When a vacancy of O at the 180° domain wall on (21-30) in wurtzite ZnO (an IDB* with a kink every 2½ cells, whose step moves those kinks, charge +2, one defect per 89 Å² of wall) is calculated with LDA on r2SCAN+rVV10 geometries (remark: not checked against measurements; uncorrected for its images' field, which can attract the wall), the barrier for the wall to step through the defect (easier direction) is 0.168 eV, the barrier for the wall to step through the defect (harder direction) is 0.172 eV, the highest overall climb for the wall to pass the defect (easier direction) is 0.781 eV and the highest overall climb for the wall to pass the defect (harder direction) is 0.853 eV.
When Sc_Al substitutional defect at the 180° DW on (21-30) in wz-AlN (an IDB* with a kink every 2½ cells, whose step moves those kinks, at +4% biaxial strain across the polar axis, charge 0, one defect per 83 Å² of wall) is calculated with LDA on r2SCAN+rVV10 geometries (remark: not checked against measurements), the barrier for the wall to step through the defect (easier direction) is 0.445 eV, the barrier for the wall to step through the defect (harder direction) is 0.450 eV, the highest overall climb for the wall to pass the defect (easier direction) is 0.761 eV, the highest overall climb for the wall to pass the defect (harder direction) is 0.795 eV and the barrier for the same area of wall without the defect is 0.598 eV.